DFT results

InRbFr2F6 (#225) | r²SCAN | B0 35 GPa
TiHf2Se6 (#12) | r²SCAN+rVV10 | B0 34 GPa
CsSbSe2 (P21/c) | r²SCAN+rVV10 | B0 19 GPa
SnCuAg2Se3S (#8) | r²SCAN+rVV10 | B0 62 GPa
Co2Ca2SiC (#71) | r²SCAN | B0 99 GPa
monoclinic InKRb2F6 | r²SCAN | B0 37 GPa
MnBa2O3F (#129) | r²SCAN+U | B0 94 GPa
PtNiTa (#40) | r²SCAN | B0 250 GPa